Calculated properties

When Sc3Zn2Sn (space group P4/mmm) is calculated with DFT (PBEsol), the density of electronic states g(E) within roughly 0.2 eV on either side of the Fermi level is 0.685 states/eV per atom, the G_VRH is 40.38 GPa, the Young's modulus (Voigt–Reuss–Hill average) is 103.8 GPa, the elastic stiffness constant C11 is 109.8 GPa, the elastic stiffness constant C12 is 63.73 GPa and the elastic stiffness constant C13 is 66.39 GPa.
When Rh2CuAl (space group I4/mmm) (on the lattice of Pt2CuAl) is calculated with r2SCAN meta-GGA, the density of electronic states g(E) within roughly 0.2 eV on either side of the Fermi level is 0.987 states/eV per atom and the average band velocity magnitude at E_F is 3.613 10⁵ m/s.